Q: What does DFT (r2SCAN) give for an O atom (neighbours Ga at 1.85 Å (which has 4 O), Ga at 1.88 Å (4 O), In at 2.20 Å (6 O)) in amorphous InGaZnO₄ with a low mass density of 4.75 g cm⁻³ (pristine, quenched model 6) (remark: not checked against measurements; a learned potential made the glass)?
A: The ΔE_B(O 1s, initial state) with respect to the pristine-film O average is -0.25 eV.